Computed values

Crystal	Space group	System	Theory	Remark	Calculated widest DOS gap near the Fermi level EF [eV]
monoclinic Hg2Zn2SeTe3	Pm	point defect v_Hg× (site 4 of 4), simulation box of 32 atoms	HSE06	doubtful	0.637